TaV5C4 (P4/m, tetragonal) by SevenNet-l3i5 (machine-learned potential) → wavenumber of the lowest-lying optical phonon at the Brillouin zone centre (negative if imaginary) 88.12 cm-1
Zn4Sn3SiP8 (C2, monoclinic), +1.2% isotropic strain within the (001) plane by hybrid DFT (HSE06) → d_max from Sn to its first coordination shell 2.548 Å, strain component in the direction normal to (001) -0.667 %